DFT results

compound, system, theory, remark, minimum He projectile energy E_min for the threshold recoil [eV], minimum Ne projectile energy E_min for the threshold recoil [eV], minimum Ar projectile energy E_min for the threshold recoil [eV], minimum Kr projectile energy E_min for the threshold recoil [eV], minimum Xe projectile energy E_min for the threshold recoil [eV], threshold electron energy for knock-on ejection [keV]
clean Si(100)-p(2×2) buckled-dimer surface after addition of 1.7 HCl per nm², "recoil ejection of Cl from the surface, outermost Cl coordinated to 1 Si of the surface, kicked straight out along the normal, lateral cell area 1.18 nm², 0 K", r2SCAN molecular dynamics, "this method missed its lab check on differences between elements' cohesive energies; from the kinematics of one elastic head-on hit from behind, so not a sputtering threshold", 13.5, 5.34, 4.96, 5.91, 7.38, 74.4